β-Si<sub>3</sub>N<sub>4</sub>, hydrogen interstitial (H<sub>i</sub>), net charge +1 e / r2SCAN / distance from H to Si (the 4th to 6th nearest Si): 2.45 Å / stretching force constant between H and Si (the 4th to 6th nearest Si): 2.2 eV/Å² / distance from H to N (the 3rd to 5th nearest N): 2.46 Å / stretching force constant between H and N (the 3rd to 5th nearest N): -0.2 eV/Å²